orthorhombic SrGd2O4 (Pnma, #62) / Boltzmann equation in the hybrid HSE06 / off-diagonal fraction κOD/κL at room temperature from phonon Boltzmann transport at the HSE06 level 18.96 % / HSE06-BTE average phonon linewidth normalized by frequency at room temperature 4.17 %
orthorhombic dicalcium silicide / Boltzmann equation in the hybrid HSE06 / off-diagonal fraction κOD/κL at room temperature from phonon Boltzmann transport at the HSE06 level 11.89 % / κL,max/κL,min at room temperature (HSE06, BTE) 1.11 / smallest principal value of the HSE06 BTE lattice thermal conductivity tensor at room temperature 2.26 W/mK / mean fractional phonon linewidth ⟨Γ/ω⟩ at room temperature from HSE06 2.1 % / HSE06-BTE ⟨κl⟩ at room temperature 2.42 W/mK